{"compound": "amorphous InGaZnO4 (cooled at 270 K/ps)", "system": "In atom (bonded to 6 O at 2.09 to 2.34 Å), defect-free, quenched sample 6", "method": "r2SCAN", "remark": "such values missed their lab check, which had only other elements; a learned potential made the glass", "C_Q(¹¹⁵In) [MHz]": 263, "asymmetry parameter of the nuclear quadrupole interaction": 0.26}